Simulation summary

α-quartz SiO2(10-10) with 7.6 vicinal silanols per 100 Å², etch step (*O)Si(OH)3 + H2O(g) + H2O(g) → *OH + H2O(g) + Si(OH)4(g) (H2O breaking the last Si-O back bond, with a second H2O as the proton's relay; once the site has reacted with 2 H2O), periodic slab with a lateral area of 1.31 nm² by transition-state theory on HSE06-D3(BJ)//r2SCAN+rVV10 (remark: r2SCAN+rVV10 missed its lab check on barriers; a higher saddle may lie on the way; other bonds change too; the products lie above the transition state) -> log10 of the rate constant of crossing the barrier in s⁻¹ (from the adsorbed state, 25 °C) -15.5, log10 of the rate constant of crossing the barrier in s⁻¹ (from the adsorbed state, 250 °C) -3.9, log10 of the rate constant of crossing the barrier in s⁻¹ (from the adsorbed state, 600 °C) 2.2